Calculated properties

According to optB88-vdW, SnGe3 (space group R3m) (+1.5% biaxial strain in the (0001) plane) has a computed energy band gap of 0.00 eV.

At the r2SCAN+D4 level, ordered ZnS0.5Se0.5 (space group #122) (+0.5% biaxial strain in the (110) plane) shows a strain energy of 0.452 meV atom⁻¹ and a ⟨σ_∥⟩ (tension positive) of 0.689 GPa.

At the vdW-DF level, Ba2ZrMnO6 (space group #225) (remark: not the ground state; doubtful: it includes the strain energy of another functional's geometry) shows an E_f of -3.01 eV/atom.

According to HSE06, Cu5In (space group C2/m) has a N(E) within ~0.2 eV of E_F of 0.240 states/eV per atom.

According to PET-OMAD-S (machine-learned potential), LiAgIn2Te4 (space group #82) (remark: without LO-TO splitting) has a highest-frequency Γ mode without LO–TO splitting of 331 cm⁻¹.

According to BEEF-vdW, ordered Mg0.5Cd0.5HfO3 (space group #38) has a volume per atom of 12.0 A^3/atom.

According to GGA-PBEsol, Au2ZnSnS3Se (space group #1) has a θ_D from the mean sound velocity of 177.3 K.

At the LDA level, In4SbBi3 (space group P-43m) shows an E_f of 0.00 eV/atom.

According to LDA, NaCdP (space group F-43m) has a volume per atom of 20.3 A^3/atom.

According to MACE-MPA-0 (machine-learned potential), NiPt5Fe2 (space group #139) (-3.6% biaxial strain in the (001) plane, other dimensions held) has a lowest zone-centre optic mode frequency (negative when imaginary) of 69.68 cm⁻¹.

According to GGA-PBEsol, LaPdSb (space group F-43m) has a hole effective mass (harmonic mean over directions) of 0.187 mₑ, a G_VRH of 36.86 GPa, a Hill-averaged Young's modulus of 96.99 GPa, an elastic constant C11 of 153.4 GPa and an elastic constant C12 of 54.86 GPa.

At the B3PW91 level, ordered Sn0.125Si0.875 (space group #8) (-0.8% biaxial strain in the (001) plane) shows a computed energy band gap of 1.22 eV.